Calculated properties

strontium copper oxide (SrCu$_{2}$O$_{2}$) (space group #141)
functional: DD-RSH-CAM with spin-orbit coupling
theoretical DD-RSH-CAM E$_{g}$(min. direct) − E$_{g}$(fundamental): 0.10 eV

ordered Mg$_{0.5}$Cd$_{0.5}$SnP$_{2}$ (space group #82), V$_\text{Cd}$[0] defect, cadmium chemical potential at its upper limit
functional: r2SCAN+rVV10
formation energy: 3.46 eV

BaMn(CO3)F2 (space group P63/m)
functional: r2SCAN+U
enthalpy of formation: -2.73 eV atom⁻¹

TiS5 (space group Cmcm)
functional: rev-vdW-DF2
D$_{calc}$: 2.86 g/cm³
D(E$_{F}$): 0.00 per eV per atom

PbSb$_{2}$Te$_{4}$ (space group #166)
functional: r2SCAN+rVV10
compression modulus: 33 GPa

dysprosium platinum germanide (Dy$_{3}$Pt$_{7}$Ge$_{4}$) (space group #12)
functional: r²SCAN
remark: 4f moments left out
magnetic moment per atom: 0.00 μ_B/atom

(101) BiOS surface (space group #139)
functional: r2SCAN+D4
surface formation energy: 0.57 J/m2

(11-20) ordered LaZr$_{0.125}$Ti$_{0.875}$SbO$_{6}$ surface (space group #149)
functional: r²SCAN
surface formation energy: 1.54 J/m2